Calculated properties

crystal & space group & case & theory & remark & result \\
\hline
Al(C2H5)(EtCp) adsorbed on Al-terminated NiAl(100) & - & - & rev-vdW-DF2 & this method missed its lab check; an adsorbate's ring lies on the surface, and has nearly left its metal; some starts fell apart, so it may be short-lived & ΔE$_{f}$ (vs. Al(s), CH$_{4}$(g), H$_{2}$(g)) 6.06 eV \\
tetragonal InAlP$_{2}$ & #115 & Ni at an interstitial site & DD-RSH-CAM & - & minimum Ni–P interatomic distance in charge state +2 2.38 Å; minimum Ni–P interatomic distance in charge state +1 2.40 Å \\
4H-SiC & P63mc & Al on Si's site next to O on C's site, 4H polytype, charge 0, spin 1/2, on the hexagonal site of C and the quasi-cubic site of Si, about C1 symmetry, nucleus: Si with 4 C at 1.87 to 1.89 Å, 2.9 Å from the atom with the most spin, the 3rd highest in isotropic coupling's size of 3 such & PBEsol on HSE06 geometries & the isotropic part lacks core polarization & Si-29 contact hyperfine constant -23.3 MHz; anisotropic HF interaction constant b for ²⁹Si (defined by A∥ = a + 2b) -1.74 MHz \\
gaseous CF3O & - & name: trifluoromethoxy radical & binary-encounter-Bethe (BEB) theory on G0W0 levels//ωB97X-D3(BJ) & not checked against measurements & total EI cross section (15 eV) 0.0199 Å²; total EI cross section (20 eV) 0.579 Å²; total EI cross section (30 eV) 2.39 Å²; total EI cross section (50 eV) 4.61 Å²; total EI cross section (70 eV) 5.64 Å²; total EI cross section (100 eV) 6.17 Å² \\